According to DFT (r2SCAN), an O atom (bonded to 1 In, 1 Ga and 1 Zn; 3.59 Å from the defect) at interstitial H (charge -1; as a hydroxyl; nearest metals Ga at 2.5 Å, In at 2.6 Å, Zn at 2.8 Å, In at 3.0 Å and In at 3.1 Å) in low-density a-InGaZnO<sub>4</sub> (ρ = 5.24 g/cm³) (remark: such values missed their lab check; a learned potential made the glass; metals trap two of the electrons, and in HSE06 such forms are almost never as stable as charge +1) has a ¹⁷O C_Q of 5.03 MHz and an asymmetry parameter of the nuclear quadrupole interaction of 0.60. According to LAK on r2SCAN geometries, an O atom (bonded to 4 Zn; 3.96 Å from the defect) at interstitial H (charge -1; as a hydroxyl; nearest metals Zn at 2.5 Å, Zn at 2.7 Å, Zn at 2.8 Å, Ga at 2.9 Å and Ga at 3.0 Å) in amorphous Ga-Zn oxide (Ga:Zn = 1:2) (remark: such values missed their lab check; a learned potential made the glass; it may ionize in a larger cell; metals trap two of the electrons, and in HSE06 such forms are almost never as stable as charge +1) has a ¹⁷O C_Q of 2.80 MHz. According to DFT (r2SCAN), an O atom (bonded to 2 Ga and 1 Zn; 2.69 Å from the defect) at an O vacancy (charge 0; the missing O was bonded to 1 In, 1 Ga and 1 Zn; nearest metals Zn at 1.7 Å, In at 2.0 Å, Ga at 2.6 Å, Zn at 3.2 Å and Ga at 3.6 Å) in amorphous In-Ga-Zn oxide (In:Ga:Zn = 1:3:2) (remark: such values missed their lab check; a learned potential made the glass; the sign means little, as η is near 1) has a ¹⁷O C_Q of -5.95 MHz and an asymmetry parameter of the nuclear quadrupole interaction of 0.94. At the DFT (r2SCAN) level, an O atom (bonded to 2 In and 1 Zn; to 3 In and 1 Zn without the defect; 2.80 Å from the defect) at an O vacancy holding two H (charge 0; as two H on metals; the missing O was bonded to 1 In, 1 Ga and 1 Zn; nearest metals Zn at 1.9 Å, Ga at 1.9 Å, In at 2.3 Å, Zn at 3.4 Å and Zn at 3.5 Å) in non-crystalline In–Ga–Zn oxide with [In]:[Ga]:[Zn] = 5:1:6 (remark: such values missed their lab check; a learned potential made the glass) shows a ¹⁷O C_Q of 3.69 MHz and an asymmetry parameter of the nuclear quadrupole interaction of 0.48. At the LAK on r2SCAN geometries level, an O atom (bonded to 4 In; 3.57 Å from the defect) at an O vacancy (charge +2; the missing O was bonded to 4 In; nearest metals In at 2.3 Å, In at 2.3 Å, In at 2.5 Å, In at 3.0 Å and In at 3.2 Å) in indium gallium oxide (amorphous, 3 In per 1 Ga) (remark: such values missed their lab check; a learned potential made the glass; includes a lasting rearrangement of the glass) shows a ¹⁷O C_Q of -2.67 MHz. According to LAK on r2SCAN geometries, an O atom (bonded to 1 In, 1 Ga and 1 Zn; 3.30 Å from the defect) at an O vacancy (charge +2; the missing O was bonded to 2 In, 1 Ga and 1 Zn; nearest metals In at 2.3 Å, In at 2.3 Å, Zn at 2.5 Å, Ga at 2.9 Å and In at 3.3 Å) in non-crystalline In–Ga–Zn oxide with [In]:[Ga]:[Zn] = 5:1:3 (remark: such values missed their lab check; a learned potential made the glass; the structure isn't a minimum in HSE06; includes a lasting rearrangement of the glass) has a ¹⁷O C_Q of 4.44 MHz. At the HSE06 on r2SCAN geometries level, an O atom (bonded to 1 In and 3 Zn; 3.96 Å from the defect) at interstitial H (charge -1; as a hydroxyl; nearest metals Zn at 2.5 Å, In at 2.5 Å, Zn at 2.6 Å, Zn at 2.6 Å and In at 2.7 Å) in non-crystalline In–Ga–Zn oxide with [In]:[Ga]:[Zn] = 1:1:4 (remark: such values missed their lab check; a learned potential made the glass; it may ionize in a larger cell; metals trap two of the electrons, and in HSE06 such forms are almost never as stable as charge +1; includes a lasting rearrangement of the glass) shows a ¹⁷O C_Q of 2.54 MHz. According to DFT (r2SCAN), an O atom (bonded to 3 In and 1 Zn; 2.73 Å from the defect) at interstitial H (charge -1; as H on metal; nearest metals Zn at 1.6 Å, In at 2.1 Å, Zn at 2.6 Å, Zn at 2.7 Å and Zn at 3.1 Å) in amorphous In-Ga-Zn oxide (In:Ga:Zn = 3:1:2) (remark: such values missed their lab check; a learned potential made the glass; usually not the lowest form at this charge; the sign means little, as η is near 1) has a ¹⁷O C_Q of -1.45 MHz and an asymmetry parameter of the nuclear quadrupole interaction of 0.95. According to DFT (r2SCAN), an O atom (neighbours Zn at 1.85 Å (which has 3 O), Zn at 1.90 Å (4 O), Zn at 1.94 Å (4 O); 2.64 Å from the defect) at an O vacancy holding one H (charge +1; as H on metal; the missing O was bonded to 1 In, 1 Ga and 1 Zn; nearest metals Ga at 2.0 Å, Zn at 2.3 Å, In at 2.7 Å, Zn at 3.3 Å and Zn at 3.5 Å) in amorphous In-Ga-Zn oxide (In:Ga:Zn = 1:3:6) (remark: such values missed their lab check; a learned potential made the glass; includes a lasting rearrangement of the glass) has a ¹⁷O C_Q of 3.96 MHz and an asymmetry parameter of the nuclear quadrupole interaction of 0.80. According to DFT (r2SCAN), an O atom (bonded to 3 In; 3.06 Å from the defect) at an O vacancy (charge +2; the missing O was bonded to 3 In; nearest metals In at 2.5 Å, In at 2.9 Å, In at 3.2 Å, In at 3.6 Å and In at 3.8 Å) in In<sub>2</sub>O<sub>3</sub> in the amorphous state (remark: such values missed their lab check; a learned potential made the glass; includes a lasting rearrangement of the glass) has a ¹⁷O C_Q of -4.45 MHz and an asymmetry parameter of the nuclear quadrupole interaction of 0.86. At the LAK on r2SCAN geometries level, an O atom (bonded to 1 In and 2 Zn; 3.96 Å from the defect) at an O vacancy (charge +2; the missing O was bonded to 2 In, 1 Ga and 1 Zn; nearest metals Zn at 2.2 Å, Ga at 2.4 Å, In at 2.4 Å, In at 2.6 Å and Zn at 3.5 Å) in amorphous In-Ga-Zn oxide (In:Ga:Zn = 2:1:1) (remark: such values missed their lab check; a learned potential made the glass; the sign means little, as η is near 1) shows a ¹⁷O C_Q of 4.18 MHz. According to LAK on r2SCAN geometries, an O atom (bonded to 2 Ga and 1 Zn; 2.56 Å from the defect) at an O vacancy holding two H (charge 0; as two H on metals; the missing O was bonded to 1 In and 2 Ga; nearest metals Ga at 2.1 Å, Ga at 2.4 Å, In at 2.5 Å, Ga at 2.9 Å and Ga at 3.3 Å) in non-crystalline In–Ga–Zn oxide with [In]:[Ga]:[Zn] = 1:4:1 (remark: such values missed their lab check; a learned potential made the glass) has a ¹⁷O C_Q of 4.29 MHz. According to HSE06 on r2SCAN geometries, an O atom (bonded to 1 In and 2 Ga; 3.68 Å from the defect) at interstitial H (charge +1; as a hydroxyl; nearest metals Ga at 2.4 Å, In at 2.6 Å, In at 2.7 Å, In at 2.9 Å and In at 3.0 Å) in non-crystalline In–Ga–Zn oxide with [In]:[Ga]:[Zn] = 1:2:1 (remark: such values missed their lab check; a learned potential made the glass) has a ¹⁷O C_Q of -4.77 MHz. At the r2SCAN with semicore states level, an O atom (bonded to 1 In and 2 Ga at 1.82 to 2.18 Å) in indium gallium oxide (amorphous, 1 In per 2 Ga) (quenched, defect-free, sample ID 1) (remark: such values missed their lab check; a learned potential made the glass) shows a ¹⁷O C_Q of 4.45 MHz. According to LAK on r2SCAN geometries, an O atom (bonded to 3 Ga; 3.96 Å from the defect) at interstitial H (charge -1; as a hydroxyl; nearest metals Ga at 2.3 Å, In at 2.5 Å, In at 2.7 Å, In at 2.9 Å and Zn at 3.2 Å) in non-crystalline In–Ga–Zn oxide with [In]:[Ga]:[Zn] = 2:2:1 (remark: such values missed their lab check; a learned potential made the glass; metals trap two of the electrons, and in HSE06 such forms are almost never as stable as charge +1) has a ¹⁷O C_Q of 4.75 MHz. At the HSE06 on r2SCAN geometries level, an O atom (bonded to 3 Ga; 2.78 Å from the defect) (the higher in coupling of 2 such) at an O vacancy holding one H (charge +1; as H on metal; the missing O was bonded to 2 Ga and 1 Zn; nearest metals Ga at 1.9 Å, Ga at 2.0 Å, Ga at 3.2 Å, Ga at 3.3 Å and Zn at 3.5 Å) in gallium zinc oxide (amorphous, 5 Ga per 1 Zn) (remark: such values missed their lab check; a learned potential made the glass; the sign means little, as η is near 1) shows a ¹⁷O C_Q of -4.69 MHz. At the LAK on r2SCAN geometries level, an O atom (bonded to 1 In and 3 Zn; 2.70 Å from the defect) at interstitial H (charge -1; as a hydroxyl; nearest metals Zn at 2.0 Å, Zn at 2.2 Å, Zn at 2.6 Å, In at 2.6 Å and Zn at 2.7 Å) in indium zinc oxide (amorphous, 1 In per 3 Zn) (remark: such values missed their lab check; a learned potential made the glass; it may ionize in a larger cell; metals trap two of the electrons, and in HSE06 such forms are almost never as stable as charge +1) shows a ¹⁷O C_Q of 1.42 MHz. At the HSE06 on r2SCAN geometries level, an O atom (bonded to 2 In and 1 Ga at 1.84 to 2.19 Å) in amorphous In-Ga oxide (In:Ga = 1:1) (defect-free, quenched sample 1) (remark: such values missed their lab check; a learned potential made the glass) shows a ¹⁷O C_Q of 3.96 MHz. At the HSE06 on r2SCAN geometries level, an O atom (bonded to 2 In and 1 Ga; 3.47 Å from the defect) at interstitial H (charge +1; as a hydroxyl; nearest metals Ga at 2.3 Å, Ga at 2.5 Å, In at 2.7 Å, In at 3.1 Å and In at 3.3 Å) in amorphous In-Ga oxide (In:Ga = 2:1) (remark: such values missed their lab check; a learned potential made the glass; includes a lasting rearrangement of the glass) shows a ¹⁷O C_Q of 5.71 MHz. At the DFT (r2SCAN) level, an O atom (bonded to 3 Ga; to 4 Ga without the defect; 2.45 Å from the defect) at interstitial H (charge -1; as H on metal; nearest metals Ga at 1.6 Å, Ga at 1.7 Å, Ga at 2.5 Å, Ga at 2.6 Å and Ga at 3.2 Å) in amorphous Ga2O3 (remark: such values missed their lab check; a learned potential made the glass; usually not the lowest form at this charge) shows a ¹⁷O C_Q of 4.41 MHz and an asymmetry parameter of the nuclear quadrupole interaction of 0.47. According to HSE06 on r2SCAN geometries, an O atom (bonded to 1 In and 2 Ga; 2.93 Å from the defect) at interstitial H (charge -1; as H on metal; nearest metals In at 1.8 Å, Ga at 1.8 Å, Zn at 2.8 Å, Ga at 3.0 Å and In at 3.1 Å) in non-crystalline In–Ga–Zn oxide with [In]:[Ga]:[Zn] = 2:3:1 (remark: such values missed their lab check; a learned potential made the glass; usually not the lowest form at this charge) has a ¹⁷O C_Q of 3.82 MHz. According to DFT (r2SCAN), an O atom (bonded to 4 In; 2.96 Å from the defect) (the lower in coupling of 2 such) at an O vacancy (charge 0; the missing O was bonded to 3 In; nearest metals In at 1.7 Å, In at 2.1 Å, In at 2.1 Å, In at 3.1 Å and In at 3.6 Å) in amorphous In-Ga-Zn oxide (In:Ga:Zn = 10:1:1) (remark: such values missed their lab check; a learned potential made the glass; the sign means little, as η is near 1) has a ¹⁷O C_Q of -1.36 MHz and an asymmetry parameter of the nuclear quadrupole interaction of 0.96. At the HSE06 on r2SCAN geometries level, an O atom (bonded to 1 In and 3 Zn; 3.83 Å from the defect) at interstitial H (charge +1; as a hydroxyl; nearest metals Zn at 2.4 Å, Zn at 2.5 Å, Zn at 2.5 Å, Zn at 2.6 Å and Zn at 2.7 Å) in indium zinc oxide (amorphous, 1 In per 5 Zn) (remark: such values missed their lab check; a learned potential made the glass; includes a lasting rearrangement of the glass) shows a ¹⁷O C_Q of 1.50 MHz. At the HSE06 on r2SCAN geometries level, an O atom (bonded to 2 In and 2 Zn; to 2 In and 1 Zn without the defect; 3.69 Å from the defect) at an O vacancy holding two H (charge +2; as one H on metal and a hydroxyl; the missing O was bonded to 2 In and 2 Zn; nearest metals In at 2.0 Å, Zn at 2.5 Å, In at 2.8 Å, Zn at 3.1 Å and Zn at 3.5 Å) in amorphous In-Ga-Zn oxide (In:Ga:Zn = 1:1:2) (remark: such values missed their lab check; a learned potential made the glass) shows a ¹⁷O C_Q of 2.48 MHz.